Computed values

tetragonal H1 Ni1 Pd1 (P4/mmm), double counting: fixed, kelvin: 600; PBEsol+DMFT at 600 K with a fixed double counting, paramagnetic; paramagnetic DMFT band gap: 0.0 eV; m*/m<sub>band</sub> (DMFT): 3.6; coefficient of the T-linear electronic heat capacity per formula unit in DMFT: 22.2 mJ/(mol K²); largest long-lived local moment along one axis in paramagnetic DMFT: 0.6 μ_B; max. local √⟨m_z²⟩ (DMFT): 1.03 μ_B